Computed values

Within rev-vdW-DF2, F absorbed interstitially just under the Sc-terminated ScSi(010) surface (axes c < a < b, the most weakly bound atom of an adsorbed layer of 10.3 F atoms/nm² (6 per cell), with the others left on the surface, most stable site up to 2.15 Å deep) (remark: metastable, as a structure with another adatom moved lies lower) is found to have a largest shift in a host atom's position caused by all fluorine atoms in the cell of 2.01 Å and a total host strain energy E_strain from all F atoms in the cell of 6.67 eV. A Zr-on-Si substitution complexed with interstitial Cu in α-quartz SiO2 (space group P3_221) (charge 0, spin 1/2, about C1 symmetry, nucleus: O with 2 Si at 1.63 to 1.64 Å and 1 Cu at 2.13 Å, 2.13 Å from the atom with the most spin) was studied in r2SCAN on HSE06 geometries (remark: this charge is never the stable one), where its ¹⁷O quadrupolar coupling constant CQ equals -4.90 MHz and its Voronoi spin population of the atom equals 0.021 electrons. Within r2SCAN on HSE06 geometries, Pt on Ti's site in rutile TiO2 (space group P42/mnm) (charge +2, spin 1, about C1 symmetry, nucleus: O with 3 Ti at 1.91 to 2.00 Å, 2.77 Å from the atom with the most spin, mean of 2 alike) (remark: the sign means little, as η is near 1) is found to have a ¹⁷O quadrupolar coupling constant CQ of 1.10 MHz. An F atom (bonded to Ti of the surface; accepting an H bond from N; one of 2 alike) of reacted SF6 (split into F4S (with no bond to the surface) and 2 × F (on Ti)) on fully NH-covered TiN(111), with NH on the N sites that continue the bulk lattice (1.08 nm⁻² coverage) was studied in r2SCAN on r2SCAN+rVV10 geometries (remark: an idealized termination; other products may be lower), where its ground-state Bader charge of F equals -0.72 e, its net Bader charge of the core-ionized fluorine atom, core-hole charge included equals -0.02 e, its ΔN_Bader of the adsorbate (core-hole state minus ground state, overestimates charge transfer) equals 0.47 and its max–min spread in initial-state F 1s chemical shifts among like atoms equals 0.06 eV. Within r2SCAN ΔSCF, an In-on-Ga substitution complexed with interstitial Li in monoclinic Ga2O3 (charge +1, on the Ga site with 6 O at 1.94 to 2.07 Å, atom: Li with 4 O at 1.74 to 2.28 Å and 3 Ga at 2.33 to 2.56 Å, part of the defect) (remark: such values missed their lab check, which had only other elements) is found to have a Li 1s BE shift referenced to the lithium-on-gallium defect with charge -2 of 2.04 eV, a Li 1s BE shift due to initial-state effects, relative to the Li-on-Ga defect at q = -2 of 2.51 eV and a Li 1s XPS shift due to final-state effects (referenced to lithium substituting for gallium in the -2 charge state) of -0.47 eV. The etch step (*Si)3Si• + C2F6(g) → (*Si)3SiF + CF3(CF2)(g) (the dangling bond taking F from C2F6) on Si(111) surface with each topmost Si atom bonded to one H atom (1.15 nm² supercell) was studied in HSE06-D3(BJ)//r2SCAN+rVV10 (remark: this method missed its lab check on barriers; semilocal DFT tends to lower or remove radicals' barriers), where its activation barrier relative to the adsorbed reactants equals 1.34 eV, its E(TS) − E(separated reactants) equals 1.18 eV, its Ea,rev (from adsorbed products) equals 1.74 eV and its overall activation energy (maximum energy rise from any state to any later state, desorption included) equals 1.34 eV. Within r2SCAN, Zn2SnO4 (P4122) with 12.5% of the Zn sites occupied by Ti (3.1×10²¹ cm⁻³) (ordered neutral dopants, site CN = 6 (O neighbors), undoped-host lattice (r2SCAN), w/o SOC) (remark: the same calculation in HSE06 missed its lab check) is found to have a calculated band-gap change ΔEg for jellium electron doping of the pure host to the same carrier concentration of -0.042 eV, a blue shift of the absorption edge of the undoped host at the same electron concentration in jellium of 1.892 eV, an optical mass m_opt with the donors replaced by host atoms and jellium at the same free-electron count of 0.585 m_0 and an intraband plasma frequency of the pure host at equal electron doping with a homogeneous neutralizing background of 2.70 eV. An O atom (bonded to C, and to Al of the surface; O-C 1.19 Å, O-surface Al 1.97 Å) of intact adsorbed CoCp(CO)2 on clean (10-10)-oriented AlN surface (1.08 nm⁻² coverage) was studied in r2SCAN+rVV10, where its z − z(top heavy atom of the adsorbate-free surface) equals 1.7 Å. the third transition state in the aqueous cleavage of the Si-O bond of Si(NH2)3-OSiH3 (a cluster model of silicon oxynitride) by F⁻ with NH4⁺ (3 further explicit waters, etchant at 1 mol/L, its parts already together, associative path; at this point: Si-F forms) was studied in B3LYP-D4/C-PCM, where its Si(central)–O(leaving) bond length equals 1.673 Å, its magnitude of the imaginary vibrational frequency equals 92 cm⁻¹, its interatomic distance r(Si-F) for the developing bond equals 2.618 Å and its ∠(forming bond, bond to LG) equals 78 °. A surface O atom (bonded to H and 3 La; donating an H bond to O; 0.8 Å below the adsorbate-free surface's top heavy atom) beside reacted HCOOH (split into CHO2 (on La) and H (on O)) on hydroxylated (0001) surface of hexagonal La2O3 with 10.0 OH groups per nm² (0.83 nm⁻² coverage) was studied in HSE06 ΔSCF on r2SCAN+rVV10 geometries (remark: its lab check passed, but had no case like this; one of several forms of this termination; the surface is metastable, as it has a lower form; other products may be lower; a little less sure, as it converged slowly), where its binding energy Eb of the oxygen 1s level with respect to the vacuum level of the surface without adsorbates (calibrated to one measured line) equals 533.80 eV. Within r2SCAN, an In atom (bonded to 5 O; 2.64 Å from the defect) at interstitial H (charge +1; as a hydroxyl; nearest metals Zn at 2.4 Å, In at 2.6 Å, Zn at 2.7 Å, In at 2.7 Å and In at 2.8 Å) in amorphous In-Zn oxide (In:Zn = 5:1) (remark: not checked against measurements; a learned potential made the glass; without the cell's charged background, about 0.2 eV higher per unit of positive charge; with the core hole its sign may differ) is found to have an initial-state In 1s core-level binding energy shift relative to the In average in the defect-free film of 0.21 eV and a change in the atom's initial-state In 1s binding energy on introducing the defect of 0.33 eV. Within r2SCAN, a Ga atom (bonded to 5 O; 2.52 Å from the defect) at interstitial H (charge +1; as a hydroxyl; nearest metals Ga at 2.4 Å, Ga at 2.5 Å, Ga at 2.6 Å, Ga at 3.0 Å and Ga at 3.4 Å) in amorphous In-Ga oxide (In:Ga = 1:5) (remark: such values missed their lab check; a learned potential made the glass) is found to have a quadrupole interaction constant C_Q of the ⁷¹Ga nucleus of 27.6 MHz and an electric field gradient asymmetry parameter of 0.50. Within LAK with a full core hole on r2SCAN geometries, an O atom (neighbours Zn at 1.89 Å (which has 4 O), In at 2.11 Å (6 O), In at 2.18 Å (6 O), In at 2.27 Å (6 O)) in amorphous indium-zinc oxide (2:1 In:Zn) (pristine, quenched model 7, 1 eV broadening, energies calibrated against the measured ZnO peak) (remark: not checked against measurements; a learned potential made the glass) is found to have an O K-edge XANES peak height (absolute cross section, peak 1 of 3) of 0.81 Mb, an O K-edge absorption cross section at the 2nd of 3 peaks of 1.01 Mb and a σ_abs at the 3rd of 3 O K-edge peaks of 0.44 Mb. An O atom (bonded to 3 In and 1 Zn; 3.02 Å from the defect) at interstitial H (charge -1; as H on metal; nearest metals Ga at 1.6 Å, In at 2.2 Å, Zn at 2.6 Å, Zn at 2.7 Å and Ga at 3.6 Å) in amorphous In-Ga-Zn oxide (In:Ga:Zn = 1:1:2) was studied in r2SCAN (remark: such values missed their lab check; a learned potential made the glass; usually not the lowest form at this charge; includes a lasting rearrangement of the glass), where its ¹⁷O quadrupole coupling constant (C_Q) equals 1.90 MHz and its electric field gradient asymmetry parameter equals 0.52. Within r2SCAN, an O atom (neighbours Ga at 1.85 Å (which has 4 O), In at 2.13 Å (3 O), In at 2.14 Å (5 O); 3.47 Å from the defect) at an O vacancy holding one H (charge 0; as H on metal; the missing O was bonded to 2 In and 1 Ga; nearest metals Ga at 1.8 Å, In at 2.4 Å, In at 2.5 Å, Ga at 3.1 Å and Zn at 3.2 Å) in amorphous In-Ga-Zn oxide (In:Ga:Zn = 3:1:2) (remark: not checked against measurements; a learned potential made the glass; it may ionize in a larger cell; this form is never the stable one in HSE06) is found to have a Fermi contact coupling A_iso of ¹⁷O of -100 MHz, a principal ¹⁷O hyperfine coupling constant of smallest magnitude of -91.0 MHz, an intermediate-magnitude ¹⁷O A-tensor principal component of -91.0 MHz and a largest-magnitude ¹⁷O A-tensor principal component of -118 MHz. the [WOF3(OH)(H2O)]/[WOF3(OH)(H2O)]⁻ redox pair in water was studied in ωB97M-V/SMD//B3LYP-D4 with no outer waters and a literature proton hydration energy (remark: this method missed its lab check; the method's mean absolute error on like measurements is 0.49 V), where its standard potential E° vs. SHE equals -0.11 V. A Hg-on-Si substitution in 4H-SiC (4H polytype, charge +1, spin 3/2, on the hexagonal site of Si, about C3v symmetry, nucleus: C with 3 Si at 1.86 Å and 1 Hg at 2.19 Å, with the most spin, mean of 4 alike) was studied in HSE06, where its principal ¹³C hyperfine coupling constant of smallest magnitude equals -2.41 MHz, its intermediate-magnitude principal value of the ¹³C hyperfine tensor equals -2.67 MHz, its largest-magnitude principal component of the carbon-13 HFC tensor equals 35.2 MHz and its part of the ¹³C hyperfine constant a_iso due to core-electron spin polarization equals -16.6 MHz. Within HISS, a Zn vacancy in sphalerite (ZnS) (total magnetic moment 0 μB for q = 0 and 1 μB for q = -1) (remark: one charge is never the lowest (negative U); such values missed their lab check) is found to have a vertical photoionisation energy for hole release from charge state 0 of 3.90 eV. Within ωB97M-V//ωB97X-D3(BJ), the reactant complex of the gas-phase abstraction Ti(N(CH3)2)2Cl2 + NH2 → Ti(CH3NCH2)(N(CH3)2)Cl2 + NH3 (doublet) (remark: not checked against measurements) is found to have a H(298 K) − ΣH(free reactants, 298 K) of -40.3 kJ mol⁻¹. the cleavage of SiCl4* into SiCl3* and Cl* on the (100) face of Co/Si-terminated CoSi predosed with 0.6 iPr-dad per square nanometre (1.56 nm² cell, iPr-dad: 1,4-diisopropyl-1,4-diazabutadiene) was studied in harmonic transition-state theory on RPBE//rev-vdW-DF2 (remark: DFT didn't follow the whole path; may be too fast, as any rise to the separated fragments isn't counted; the reactant is unbound in this method, so this means little), where its lg(k_fwd/s⁻¹) at 200 °C equals 6.8, its lg(k_fwd/s⁻¹) at 300 °C equals 7.8 and its lg(k_fwd/s⁻¹) at 400 °C equals 8.5. PH3 on GaN(0001) with one in four top Ga atoms left bare and the other three H-capped (undissociated, 0.95 molecules/nm²) was studied in RPBE-D3//r2SCAN+rVV10 (remark: not checked against measurements; the slab has an unscreened polarization field), where its ΔE_ads (negative means binding) equals -1.16 eV. CHCCHC(ads) → CHCCH(ads) + C(ads) on Rh(100) was studied in optB88-vdW//rev-vdW-DF2 (remark: not checked against measurements), where its ΔE_rxn (species adsorbed separately) equals -0.30 eV. Within rev-vdW-DF2, an ordered monolayer of the phosphonic acid C8H19O3P (R-PO(OH)2 → RPO3* + H2, R = octyl) on bare Pt(111) surface (areal density 4.28 nm⁻², 2-molecule supercell) (remark: this kind of calculation missed its lab check; such tilts were far too large) is found to have a mean θ_tilt (tail axis to surface normal) of 41 °. Within r2SCAN+rVV10, a t-HfO2 (112) slab in vacuum (P42/nmc, 8 cation layers) (hkl in the 3.6 × 3.6 × 5.2 Å cell setting, NH-for-O substitution at 1 per 36 Å² on each face) (remark: not checked against measurements; it may have no barrier to the lower form; only metastable) is found to have a surface excess stress parallel to the cell edge of length 5.04 Å (positive values indicate tension) of -3.32 N/m and a surface shear stress magnitude along the 5.04 Å cell vector of 0.60 N/m. A Ga atom (bonded to 4 O at 1.92 to 2.09 Å and 1 Zn at 2.56 Å; 1.6 Å from the defect's centre; 5.4 Å into the amorphous InGa3Zn2O8 from the interface) at an O vacancy (charge 0; 6.5 Å into the amorphous InGa3Zn2O8 from the interface) in a stack of amorphous Al2O3 on amorphous InGa3Zn2O8 was studied in PBEsol ΔSCF on HSE06 geometries (remark: atoms' shifts narrowly missed their lab check; one small model of the interface), where its EB(Ga 2p, with defect) − EB(Ga 2p, same atom without defect) equals -0.37 eV, its Ga 2p core-level shift in the initial-state approximation, with respect to the same atom in the absence of the defect equals 0.30 eV and its ΔEB^final(Ga 2p), screening term only, vs. the same atom without the defect equals -0.67 eV. N on O's site in cubic Y2O3 (space group Ia-3) (net spin 1 μB at charge +4 and 2 μB at charge +3, in a metastable form at charge +3) was studied in DD-r2SCAN (remark: it has rearranged away from the named sites; one charge is never the lowest (negative U); such values missed their lab check), where its PL band width W(0 K) for electron capture by the +4 state equals 0.50 eV. Within rev-vdW-DF2, HCl on Si-terminated TaSi2(10-12) with 5.2 Cl atoms per nm² preadsorbed (1.53 nm² surface supercell) is found to have an adsorbate Cl–H bond length of 1.31 Å. Within r2SCAN, I interstitial migration in orthorhombic TiSi2 (space group Cmcm) (I on the Si site with that atom kicked out in the ground state, at the highest saddle point for 3D diffusion, where I has 2 Ti and 5 Si neighbors and host Si is off-lattice) is found to have a q_Bader(I) of -0.82 e and a Bader atomic volume of iodine of 21.9 Å3. Within G0W0@ωB97X-D3(BJ)//ωB97X-D3(BJ), gaseous GaCl2 (name: gallium dichloride) (remark: not checked against measurements) is found to have a binding energy of occupied level 13 counted down from the HOMO, degenerate levels counted once of 27.9 eV. Hf on In's site next to a vacancy of O in bixbyite In2O3 (space group Ia-3) (on the In site with 6 O neighbours at a mean 2.19 Å, net spin 0 μB at charge +3 and 1 μB at charge +2) was studied in HISS (remark: the pair isn't bound at some charges), where its mass-weighted structural difference ΔQ = (Σ mi ΔR_i²)^½ between charge states +3 and +2 equals 3.33 amu^½ Å and its largest shift in atomic position between the relaxed +3 and +2 charge states equals 0.22 Å. An As-on-O substitution in monoclinic ZrO2 (space group P2_1/c) (4-fold Zr-coordinated O site, mean distance 2.21 Å, total magnetic moment 0 μB for q = +5 and 1 μB for q = +4, metastable configuration for q = +5) was studied in HISS (remark: it has rearranged away from the named sites; one charge is never the lowest (negative U); an unsure charge correction; one vibration describes it poorly; such values missed their lab check), where its Huang–Rhys factor S for relaxation in charge state +5 from the geometry of charge state +4 equals 59, its effective phonon frequency ħΩ for charge state +5 in the +5/+4 configuration coordinate diagram equals 28 meV, its Huang–Rhys factor S for relaxation in charge state +4 from the geometry of charge state +5 equals 110 and its effective phonon frequency ħΩ for charge state +4 in the +5/+4 configuration coordinate diagram equals 25 meV. Within LDA, polar orthorhombic Hf0.5Zr0.5O2 (space group Pca2_1) with 6.25% of the cations replaced by La and 6.25% by Ta (epitaxially strained to the (001) plane of the polar phase at 0% biaxial strain, in its own lowest-energy orientation, single Hf14Zr14La2Ta2O64 SQS) (remark: not checked against measurements) is found to have a calculated energy gap (counting any defect levels) of 3.61 eV.